Relaxed structures from a DFT study of Cu substituting for Si at the (114)[1-10] symmetric tilt grain boundary in C11b MoSi2

They can include metastable forms and reference structures, such as a clean host or a free molecule. Learned potentials proposed many of the starting structures, and made any amorphous part.

A slab (1 Cu, 48 Mo and 95 Si atoms, net moment 1.2 μB), relaxed in r2SCAN with the first 24 atoms held:
144
Lattice="6.792 -5.9819 0 6.792 5.9819 0 0 0 35.92" pbc="T T F"
Si 2.052 0.13 16.226
Si 6.58 0.13 16.226
Si 11.108 0.13 16.226
Si 6.548 -2.53 16.537
Si 4.284 3.452 16.537
Si 8.812 3.452 16.537
Mo 6.553 -5.111 17.121
Mo 4.289 0.871 17.121
Mo 8.817 0.871 17.121
Si 4.532 -1.551 17.494
Si 9.06 -1.551 17.494
Si 6.796 4.431 17.494
Si 7.612 -3.339 18.455
Si 5.348 2.643 18.455
Si 9.876 2.643 18.455
Mo 2.321 -0.945 18.718
Mo 6.849 -0.945 18.718
Mo 11.377 -0.945 18.718
Si 2.659 1.523 19.21
Si 7.187 1.523 19.21
Si 11.715 1.523 19.21
Si 4.719 -1.729 19.872
Si 9.247 -1.729 19.872
Si 6.983 4.253 19.872
Si 4.02 -2.664 6.494
Si 8.548 -2.664 6.494
Si 6.284 3.318 6.495
Mo 2.046 0.941 6.883
Mo 6.574 0.941 6.883
Mo 11.102 0.941 6.883
Si 1.989 -1.564 7.261
Si 6.517 -1.564 7.261
Si 11.045 -1.564 7.262
Si 6.566 -4.23 7.659
Si 4.302 1.751 7.659
Si 8.83 1.752 7.659
Mo 4.311 -0.802 8.267
Mo 8.839 -0.801 8.266
Mo 6.575 5.181 8.266
Si 4.335 -3.384 8.798
Si 8.863 -3.384 8.797
Si 6.599 2.598 8.798
Si 2.05 0.057 9.235
Si 6.578 0.057 9.235
Si 11.106 0.057 9.235
Mo 6.578 -2.504 9.714
Mo 4.314 3.478 9.714
Mo 8.842 3.478 9.714
Si 6.58 -5.055 10.209
Si 4.316 0.927 10.209
Si 8.844 0.927 10.209
Si 4.318 -1.641 10.687
Si 8.846 -1.641 10.687
Si 6.582 4.341 10.687
Mo 2.05 1.774 11.224
Mo 6.578 1.774 11.224
Mo 11.106 1.774 11.224
Si 2.052 -0.785 11.706
Si 6.581 -0.785 11.707
Si 11.108 -0.785 11.707
Si 6.58 -3.359 12.182
Si 4.316 2.623 12.182
Si 8.844 2.623 12.182
Mo 4.315 0.063 12.678
Mo 8.843 0.063 12.678
Mo 13.371 0.063 12.678
Si 4.314 -2.508 13.21
Si 8.842 -2.508 13.21
Si 6.578 3.474 13.21
Si 2.051 0.905 13.679
Si 6.579 0.905 13.679
Si 11.107 0.905 13.679
Mo 2.054 -1.634 14.178
Mo 6.582 -1.634 14.178
Mo 11.11 -1.634 14.178
Si 6.581 -4.227 14.678
Si 4.317 1.755 14.678
Si 8.845 1.755 14.678
Si 4.311 -0.773 15.113
Si 8.839 -0.773 15.113
Si 6.575 5.208 15.113
Mo 4.327 -3.341 15.626
Mo 8.855 -3.341 15.626
Mo 6.591 2.641 15.626
Mo 7.045 -5.199 20.282
Mo 4.782 0.783 20.282
Mo 9.309 0.784 20.283
Si 6.972 -2.633 20.782
Si 4.707 3.349 20.782
Si 9.235 3.349 20.782
Si 2.488 -0.047 21.238
Si 7.016 -0.047 21.237
Si 11.543 -0.047 21.237
Mo 4.738 -3.474 21.732
Mo 9.266 -3.473 21.73
Mo 7.002 2.508 21.733
Si 4.745 -0.902 22.273
Si 9.273 -0.905 22.275
Si 7.008 5.08 22.273
Si 7.003 -4.333 22.713
Si 4.738 1.649 22.714
Si 9.267 1.648 22.715
Mo 2.485 -1.77 23.212
Mo 7.013 -1.771 23.213
Mo 11.542 -1.771 23.213
Si 2.48 0.792 23.743
Si 7.011 0.785 23.738
Si 11.533 0.785 23.737
Si 4.747 -2.628 24.198
Si 9.274 -2.626 24.211
Si 7.009 3.354 24.199
Mo 0.209 -0.062 24.685
Mo 4.755 -0.062 24.685
Mo 9.274 -0.063 24.691
Si 7.016 -3.471 25.23
Si 4.739 2.51 25.231
Si 9.273 2.515 25.231
Si 2.48 -0.899 25.703
Si 7.018 -0.907 25.712
Si 11.527 -0.908 25.712
Mo 2.481 1.63 26.155
Mo 7.016 1.649 26.197
Mo 11.531 1.649 26.196
Si 4.738 -1.773 26.678
Si 9.273 -1.832 26.73
Si 7.018 4.21 26.68
Si 6.991 -5.206 27.116
Si 9.277 0.748 27.125
Si 4.763 0.776 27.117
Mo 6.987 -2.632 27.649
Mo 9.275 3.376 27.638
Mo 4.766 3.351 27.652
Si 2.48 -0.054 28.231
Si 7.019 -0.06 28.262
Si 11.529 -0.055 28.263
Si 4.744 -3.437 28.646
Si 7.007 2.549 28.647
Cu 9.27 -3.493 28.782
Mo 4.765 -0.897 29.011
Mo 9.277 -0.877 29.028
Mo 6.988 5.087 29.013
Si 7.272 -4.483 29.39
Si 4.47 1.494 29.391
Si 9.248 1.494 29.438

A slab (1 Cu, 48 Mo and 95 Si atoms, net moment 0.8 μB), relaxed in r2SCAN with the first 24 atoms held:
144
Lattice="6.792 -5.9819 0 6.792 5.9819 0 0 0 35.92" pbc="T T F"
Si 2.052 0.13 16.226
Si 6.58 0.13 16.226
Si 11.108 0.13 16.226
Si 6.548 -2.53 16.537
Si 4.284 3.452 16.537
Si 8.812 3.452 16.537
Mo 6.553 -5.111 17.121
Mo 4.289 0.871 17.121
Mo 8.817 0.871 17.121
Si 4.532 -1.551 17.494
Si 9.06 -1.551 17.494
Si 6.796 4.431 17.494
Si 7.612 -3.339 18.455
Si 5.348 2.643 18.455
Si 9.876 2.643 18.455
Mo 2.321 -0.945 18.718
Mo 6.849 -0.945 18.718
Mo 11.377 -0.945 18.718
Si 2.659 1.523 19.21
Si 7.187 1.523 19.21
Si 11.715 1.523 19.21
Si 4.719 -1.729 19.872
Si 9.247 -1.729 19.872
Si 6.983 4.253 19.872
Si 4.021 -2.664 6.495
Si 8.549 -2.664 6.495
Si 6.285 3.318 6.495
Mo 2.046 0.941 6.883
Mo 6.574 0.941 6.883
Mo 11.102 0.941 6.883
Si 1.989 -1.564 7.261
Si 6.517 -1.564 7.261
Si 11.045 -1.564 7.262
Si 6.566 -4.23 7.659
Si 4.303 1.751 7.659
Si 8.831 1.751 7.659
Mo 4.311 -0.802 8.266
Mo 8.839 -0.801 8.266
Mo 6.575 5.181 8.266
Si 4.335 -3.384 8.798
Si 8.863 -3.384 8.798
Si 6.599 2.597 8.798
Si 2.05 0.057 9.235
Si 6.578 0.057 9.235
Si 11.106 0.057 9.235
Mo 6.578 -2.504 9.714
Mo 4.314 3.478 9.714
Mo 8.842 3.478 9.714
Si 6.58 -5.055 10.209
Si 4.316 0.927 10.209
Si 8.844 0.927 10.209
Si 4.318 -1.641 10.687
Si 8.846 -1.641 10.687
Si 6.582 4.341 10.687
Mo 2.05 1.774 11.224
Mo 6.578 1.774 11.224
Mo 11.106 1.774 11.224
Si 2.052 -0.785 11.706
Si 6.58 -0.785 11.706
Si 11.108 -0.785 11.706
Si 6.58 -3.359 12.182
Si 4.316 2.623 12.182
Si 8.844 2.623 12.182
Mo 4.315 0.063 12.678
Mo 8.843 0.063 12.678
Mo 13.371 0.063 12.678
Si 4.314 -2.508 13.21
Si 8.842 -2.508 13.21
Si 6.578 3.474 13.21
Si 2.051 0.905 13.679
Si 6.579 0.905 13.679
Si 11.107 0.905 13.679
Mo 2.054 -1.634 14.178
Mo 6.582 -1.634 14.178
Mo 11.11 -1.634 14.178
Si 6.581 -4.227 14.678
Si 4.317 1.755 14.678
Si 8.845 1.755 14.678
Si 4.311 -0.773 15.113
Si 8.839 -0.773 15.113
Si 6.575 5.209 15.113
Mo 4.327 -3.341 15.626
Mo 8.855 -3.341 15.625
Mo 6.591 2.641 15.626
Mo 7.046 -5.2 20.282
Mo 4.781 0.783 20.282
Mo 9.31 0.783 20.281
Si 6.971 -2.635 20.778
Si 4.708 3.349 20.783
Si 9.235 3.349 20.783
Si 2.487 -0.048 21.237
Si 7.015 -0.045 21.237
Si 11.544 -0.049 21.236
Mo 4.738 -3.476 21.729
Mo 9.266 -3.475 21.73
Mo 7.002 2.51 21.733
Si 4.744 -0.904 22.271
Si 9.271 -0.904 22.27
Si 7.009 5.081 22.282
Si 7.003 -4.335 22.714
Si 4.737 1.649 22.714
Si 9.267 1.649 22.713
Mo 2.486 -1.772 23.216
Mo 7.013 -1.771 23.203
Mo 11.54 -1.773 23.218
Si 2.474 0.784 23.739
Si 7.007 0.791 23.74
Si 11.54 0.783 23.737
Si 4.747 -2.63 24.196
Si 9.273 -2.629 24.197
Si 7.01 3.354 24.207
Mo 0.216 -0.061 24.698
Mo 4.74 -0.06 24.683
Mo 9.278 -0.059 24.683
Si 7.009 -3.483 25.213
Si 4.74 2.507 25.237
Si 9.278 2.508 25.237
Si 2.47 -0.906 25.72
Si 7.009 -0.898 25.692
Si 11.545 -0.906 25.718
Mo 2.474 1.641 26.195
Mo 11.542 1.638 26.193
Mo 7.008 1.662 26.2
Si 4.743 -1.786 26.661
Si 9.272 -1.784 26.663
Si 7.011 4.217 26.704
Si 4.729 0.756 27.115
Si 9.309 0.755 27.116
Si 7.004 -5.159 27.226
Mo 7.009 -2.562 27.564
Mo 4.711 3.317 27.67
Mo 9.301 3.321 27.665
Si 7.003 -0.063 28.241
Si 2.46 -0.075 28.279
Si 11.55 -0.069 28.292
Si 4.817 -3.476 28.633
Si 9.171 -3.483 28.652
Si 6.979 2.609 28.696
Mo 4.76 -0.929 29.001
Mo 9.252 -0.932 29.002
Mo 7.003 5.062 29.002
Si 9.046 1.445 29.417
Si 4.726 1.451 29.427
Cu 6.962 -4.276 29.572

A slab (1 Cu, 48 Mo and 95 Si atoms, net moment 0.9 μB), relaxed in r2SCAN with the first 24 atoms held:
144
Lattice="6.792 -5.9819 0 6.792 5.9819 0 0 0 35.92" pbc="T T F"
Si 2.052 0.13 16.226
Si 6.58 0.13 16.226
Si 11.108 0.13 16.226
Si 6.548 -2.53 16.537
Si 4.284 3.452 16.537
Si 8.812 3.452 16.537
Mo 6.553 -5.111 17.121
Mo 4.289 0.871 17.121
Mo 8.817 0.871 17.121
Si 4.532 -1.551 17.494
Si 9.06 -1.551 17.494
Si 6.796 4.431 17.494
Si 7.612 -3.339 18.455
Si 5.348 2.643 18.455
Si 9.876 2.643 18.455
Mo 2.321 -0.945 18.718
Mo 6.849 -0.945 18.718
Mo 11.377 -0.945 18.718
Si 2.659 1.523 19.21
Si 7.187 1.523 19.21
Si 11.715 1.523 19.21
Si 4.719 -1.729 19.872
Si 9.247 -1.729 19.872
Si 6.983 4.253 19.872
Cu 8.79 -2.449 6.34
Si 4.068 -2.71 6.503
Si 6.526 3.276 6.489
Mo 2.043 0.909 6.911
Mo 6.593 0.899 6.912
Mo 11.087 0.897 6.91
Si 2.016 -1.542 7.219
Si 11.001 -1.652 7.257
Si 6.651 -1.646 7.28
Si 6.591 -4.218 7.62
Si 4.293 1.756 7.636
Si 8.836 1.766 7.674
Mo 4.345 -0.83 8.24
Mo 6.545 5.147 8.235
Mo 8.843 -0.732 8.344
Si 8.837 -3.331 8.692
Si 4.354 -3.4 8.802
Si 6.566 2.585 8.802
Si 11.107 0.046 9.25
Si 2.053 0.066 9.211
Si 6.578 0.044 9.254
Mo 6.584 -2.513 9.714
Mo 4.309 3.472 9.712
Mo 8.842 3.492 9.708
Si 6.588 -5.057 10.198
Si 4.306 0.925 10.197
Si 8.846 0.932 10.224
Si 8.845 -1.652 10.702
Si 4.32 -1.643 10.679
Si 6.575 4.337 10.679
Mo 2.051 1.772 11.214
Mo 6.574 1.772 11.23
Mo 11.113 1.774 11.231
Si 2.052 -0.786 11.699
Si 6.581 -0.788 11.71
Si 11.107 -0.787 11.709
Si 6.586 -3.364 12.182
Si 4.312 2.618 12.18
Si 8.844 2.626 12.179
Mo 4.316 0.061 12.676
Mo 8.843 0.062 12.69
Mo 13.371 0.061 12.675
Si 4.316 -2.508 13.209
Si 8.843 -2.51 13.209
Si 6.577 3.474 13.209
Si 2.051 0.907 13.669
Si 6.579 0.904 13.681
Si 11.106 0.904 13.682
Mo 2.054 -1.633 14.179
Mo 6.582 -1.636 14.182
Mo 11.11 -1.635 14.181
Si 6.582 -4.228 14.677
Si 4.316 1.754 14.677
Si 8.845 1.757 14.678
Si 4.311 -0.773 15.112
Si 8.839 -0.775 15.117
Si 6.576 5.209 15.112
Mo 4.327 -3.341 15.629
Mo 8.855 -3.342 15.627
Mo 6.59 2.64 15.628
Mo 7.045 -5.198 20.284
Mo 4.782 0.784 20.284
Mo 9.309 0.784 20.284
Si 6.971 -2.632 20.782
Si 4.707 3.35 20.782
Si 9.235 3.35 20.782
Si 2.488 -0.047 21.236
Si 7.016 -0.047 21.236
Si 11.544 -0.047 21.236
Mo 4.738 -3.473 21.735
Mo 9.266 -3.473 21.735
Mo 7.002 2.509 21.735
Si 4.745 -0.902 22.273
Si 9.273 -0.902 22.273
Si 7.009 5.08 22.273
Si 7.003 -4.332 22.713
Si 4.739 1.65 22.713
Si 9.267 1.65 22.713
Mo 2.486 -1.769 23.215
Mo 7.013 -1.769 23.215
Mo 11.541 -1.769 23.215
Si 2.479 0.79 23.738
Si 7.008 0.79 23.738
Si 11.536 0.79 23.738
Si 4.748 -2.625 24.2
Si 9.276 -2.625 24.2
Si 7.012 3.357 24.2
Mo 0.217 -0.057 24.69
Mo 4.745 -0.057 24.69
Mo 9.273 -0.057 24.69
Si 7.013 -3.47 25.229
Si 4.749 2.512 25.229
Si 9.277 2.512 25.229
Si 2.482 -0.901 25.708
Si 7.01 -0.901 25.708
Si 11.538 -0.901 25.708
Mo 2.482 1.649 26.193
Mo 7.01 1.649 26.193
Mo 11.538 1.649 26.193
Si 4.745 -1.771 26.679
Si 9.273 -1.771 26.679
Si 7.009 4.211 26.679
Si 7.031 -5.211 27.121
Si 4.767 0.771 27.121
Si 9.295 0.771 27.121
Mo 7.006 -2.631 27.64
Mo 4.742 3.351 27.64
Mo 9.27 3.351 27.64
Si 2.47 -0.079 28.256
Si 6.998 -0.079 28.255
Si 11.526 -0.079 28.255
Si 4.682 -3.392 28.651
Si 9.21 -3.392 28.65
Si 6.946 2.59 28.651
Mo 4.743 -0.885 29.031
Mo 9.27 -0.885 29.031
Mo 7.006 5.097 29.031
Si 6.707 -4.49 29.422
Si 4.444 1.492 29.422
Si 8.971 1.492 29.423

A slab (1 Cu, 48 Mo and 95 Si atoms, net moment 0.4 μB), relaxed in r2SCAN with the first 24 atoms held:
144
Lattice="6.792 -5.9819 0 6.792 5.9819 0 0 0 35.92" pbc="T T F"
Si 2.052 0.13 16.226
Si 6.58 0.13 16.226
Si 11.108 0.13 16.226
Si 6.548 -2.53 16.537
Si 4.284 3.452 16.537
Si 8.812 3.452 16.537
Mo 6.553 -5.111 17.121
Mo 4.289 0.871 17.121
Mo 8.817 0.871 17.121
Si 4.532 -1.551 17.494
Si 9.06 -1.551 17.494
Si 6.796 4.431 17.494
Si 7.612 -3.339 18.455
Si 5.348 2.643 18.455
Si 9.876 2.643 18.455
Mo 2.321 -0.945 18.718
Mo 6.849 -0.945 18.718
Mo 11.377 -0.945 18.718
Si 2.659 1.523 19.21
Si 7.187 1.523 19.21
Si 11.715 1.523 19.21
Si 4.719 -1.729 19.872
Si 9.247 -1.729 19.872
Si 6.983 4.253 19.872
Si 4.061 -2.68 6.529
Si 6.323 3.265 6.498
Mo 2.036 0.924 6.905
Mo 6.591 0.889 6.915
Mo 11.079 0.913 6.908
Si 1.996 -1.51 7.24
Si 6.607 -1.648 7.291
Si 11.036 -1.612 7.276
Si 6.571 -4.213 7.648
Si 4.303 1.743 7.681
Si 8.829 1.742 7.653
Mo 4.34 -0.815 8.266
Mo 8.838 -0.768 8.293
Mo 6.548 5.164 8.258
Si 8.834 -3.305 8.659
Si 4.35 -3.409 8.81
Si 6.592 2.577 8.8
Si 11.106 0.04 9.25
Si 2.054 0.079 9.22
Si 6.574 0.032 9.258
Mo 6.57 -2.515 9.738
Mo 4.323 3.471 9.729
Mo 8.842 3.484 9.7
Si 6.586 -5.055 10.199
Si 4.309 0.929 10.203
Si 8.846 0.913 10.21
Si 8.845 -1.655 10.681
Si 4.317 -1.644 10.688
Si 6.578 4.336 10.685
Mo 2.05 1.773 11.211
Mo 6.584 1.767 11.228
Mo 11.101 1.77 11.23
Si 2.051 -0.787 11.7
Si 6.584 -0.794 11.711
Si 11.105 -0.79 11.708
Si 6.581 -3.365 12.184
Si 4.315 2.618 12.18
Si 8.844 2.623 12.177
Mo 4.315 0.061 12.679
Mo 8.844 0.061 12.686
Mo 13.371 0.06 12.678
Si 4.315 -2.51 13.211
Si 8.842 -2.508 13.205
Si 6.577 3.473 13.209
Si 2.051 0.909 13.667
Si 6.579 0.902 13.681
Si 11.106 0.902 13.681
Mo 2.054 -1.633 14.178
Mo 6.581 -1.637 14.184
Mo 11.111 -1.636 14.182
Si 6.582 -4.228 14.678
Si 4.316 1.754 14.677
Si 8.845 1.756 14.676
Si 4.31 -0.773 15.112
Si 8.839 -0.775 15.114
Si 6.577 5.209 15.112
Mo 4.326 -3.342 15.629
Mo 8.855 -3.342 15.626
Mo 6.591 2.64 15.628
Mo 7.046 -5.199 20.282
Mo 4.781 0.783 20.282
Mo 9.309 0.784 20.282
Si 6.971 -2.633 20.781
Si 4.708 3.349 20.782
Si 9.235 3.35 20.783
Si 2.487 -0.047 21.238
Si 7.015 -0.046 21.238
Si 11.544 -0.048 21.235
Mo 4.737 -3.474 21.729
Mo 9.266 -3.474 21.733
Mo 7.001 2.51 21.734
Si 4.745 -0.904 22.273
Si 9.27 -0.902 22.272
Si 7.008 5.083 22.28
Si 7.002 -4.331 22.714
Si 4.739 1.649 22.713
Si 9.266 1.65 22.714
Mo 2.484 -1.769 23.215
Mo 7.013 -1.769 23.21
Mo 11.54 -1.772 23.214
Si 2.478 0.79 23.741
Si 7.008 0.789 23.742
Si 11.535 0.787 23.732
Si 4.744 -2.628 24.196
Si 9.272 -2.628 24.201
Si 7.011 3.357 24.205
Mo 0.22 -0.053 24.695
Mo 4.742 -0.059 24.689
Mo 9.273 -0.063 24.685
Si 7.008 -3.486 25.216
Si 4.746 2.509 25.23
Si 9.274 2.51 25.232
Si 2.475 -0.9 25.715
Si 7.009 -0.904 25.713
Si 11.541 -0.902 25.703
Mo 2.477 1.649 26.202
Mo 11.536 1.64 26.166
Mo 7.01 1.656 26.195
Si 4.759 -1.774 26.672
Si 9.259 -1.78 26.679
Si 7.013 4.229 26.688
Si 4.726 0.76 27.116
Si 9.291 0.773 27.12
Si 7.017 -5.161 27.217
Mo 6.984 -2.624 27.62
Mo 4.749 3.346 27.643
Mo 9.285 3.336 27.652
Si 2.472 -0.066 28.287
Si 7.02 -0.078 28.282
Si 11.557 -0.065 28.267
Si 4.702 -3.422 28.592
Si 9.333 -3.442 28.657
Si 7.014 2.596 28.677
Mo 4.749 -0.899 29.039
Mo 9.305 -0.911 29.022
Mo 7.004 5.087 29.03
Si 4.891 1.487 29.418
Si 9.115 1.453 29.454
Si 6.509 -4.53 29.677
Cu 7.669 -2.615 30.153

A slab (48 Mo and 96 Si atoms, net moment 0.4 μB), relaxed in r2SCAN with the first 24 atoms held:
144
Lattice="6.792 -5.9819 0 6.792 5.9819 0 0 0 35.92" pbc="T T F"
Si 2.052 0.13 16.226
Si 6.58 0.13 16.226
Si 11.108 0.13 16.226
Si 6.548 -2.53 16.537
Si 4.284 3.452 16.537
Si 8.812 3.452 16.537
Mo 6.553 -5.111 17.121
Mo 4.289 0.871 17.121
Mo 8.817 0.871 17.121
Si 4.532 -1.551 17.494
Si 9.06 -1.551 17.494
Si 6.796 4.431 17.494
Si 7.612 -3.339 18.455
Si 5.348 2.643 18.455
Si 9.876 2.643 18.455
Mo 2.321 -0.945 18.718
Mo 6.849 -0.945 18.718
Mo 11.377 -0.945 18.718
Si 2.659 1.523 19.21
Si 7.187 1.523 19.21
Si 11.715 1.523 19.21
Si 4.719 -1.729 19.872
Si 9.247 -1.729 19.872
Si 6.983 4.253 19.872
Si 4.06 -2.68 6.529
Si 6.324 3.265 6.498
Mo 2.036 0.924 6.905
Mo 6.591 0.889 6.915
Mo 11.079 0.913 6.908
Si 1.996 -1.51 7.24
Si 6.607 -1.648 7.292
Si 11.036 -1.612 7.276
Si 6.571 -4.213 7.648
Si 4.303 1.744 7.681
Si 8.829 1.742 7.653
Mo 4.34 -0.815 8.266
Mo 8.838 -0.768 8.293
Mo 6.548 5.164 8.258
Si 8.834 -3.305 8.659
Si 4.35 -3.409 8.81
Si 6.592 2.578 8.8
Si 11.106 0.04 9.25
Si 2.054 0.079 9.22
Si 6.574 0.032 9.258
Mo 6.57 -2.515 9.738
Mo 4.323 3.471 9.729
Mo 8.842 3.484 9.7
Si 6.586 -5.055 10.199
Si 4.309 0.929 10.203
Si 8.846 0.913 10.21
Si 8.845 -1.655 10.681
Si 4.317 -1.644 10.688
Si 6.578 4.337 10.685
Mo 2.05 1.773 11.211
Mo 6.584 1.767 11.228
Mo 11.101 1.77 11.23
Si 2.051 -0.787 11.7
Si 6.584 -0.794 11.711
Si 11.105 -0.79 11.708
Si 6.581 -3.365 12.184
Si 4.315 2.618 12.18
Si 8.844 2.623 12.177
Mo 4.315 0.061 12.679
Mo 8.844 0.061 12.686
Mo 13.371 0.061 12.678
Si 4.315 -2.51 13.211
Si 8.842 -2.508 13.205
Si 6.577 3.473 13.209
Si 2.051 0.909 13.667
Si 6.579 0.902 13.681
Si 11.106 0.902 13.681
Mo 2.054 -1.633 14.178
Mo 6.581 -1.637 14.184
Mo 11.111 -1.636 14.182
Si 6.582 -4.228 14.677
Si 4.316 1.754 14.677
Si 8.845 1.756 14.676
Si 4.31 -0.773 15.112
Si 8.839 -0.774 15.114
Si 6.577 5.209 15.112
Mo 4.326 -3.342 15.629
Mo 8.855 -3.342 15.626
Mo 6.591 2.64 15.628
Mo 7.045 -5.199 20.283
Mo 4.781 0.783 20.283
Mo 9.309 0.783 20.283
Si 6.971 -2.633 20.78
Si 4.708 3.349 20.782
Si 9.235 3.349 20.783
Si 2.488 -0.048 21.236
Si 7.015 -0.046 21.238
Si 11.544 -0.048 21.235
Mo 4.738 -3.474 21.732
Mo 9.265 -3.474 21.733
Mo 7.002 2.509 21.735
Si 4.745 -0.903 22.273
Si 9.271 -0.903 22.272
Si 7.008 5.082 22.279
Si 7.003 -4.333 22.713
Si 4.739 1.649 22.713
Si 9.267 1.65 22.714
Mo 2.485 -1.771 23.215
Mo 7.012 -1.77 23.212
Mo 11.541 -1.771 23.214
Si 2.478 0.788 23.736
Si 7.006 0.792 23.743
Si 11.536 0.788 23.735
Si 4.745 -2.625 24.201
Si 9.275 -2.627 24.199
Si 7.009 3.357 24.205
Mo 0.219 -0.055 24.693
Mo 4.741 -0.058 24.687
Mo 9.275 -0.064 24.685
Si 7.009 -3.488 25.214
Si 4.745 2.514 25.235
Si 9.273 2.511 25.232
Si 2.475 -0.901 25.711
Si 7.007 -0.9 25.702
Si 11.541 -0.903 25.699
Mo 2.478 1.644 26.198
Mo 11.535 1.641 26.185
Mo 7.01 1.656 26.195
Si 4.77 -1.775 26.683
Si 9.27 -1.777 26.682
Si 7.014 4.229 26.696
Si 4.712 0.758 27.112
Si 9.275 0.779 27.111
Si 7.024 -5.172 27.191
Mo 7.011 -2.62 27.616
Mo 4.743 3.338 27.643
Mo 9.285 3.336 27.653
Si 7.005 -0.063 28.246
Si 11.555 -0.101 28.209
Si 2.476 -0.075 28.274
Si 9.35 -3.467 28.637
Si 4.712 -3.406 28.637
Si 7.051 2.626 28.716
Mo 4.732 -0.89 29.041
Mo 9.265 -0.913 29.039
Mo 7.009 5.107 29.024
Si 5.029 1.481 29.415
Si 9.175 1.462 29.448
Si 6.652 -4.443 29.615
Si 7.79 -2.527 30.21
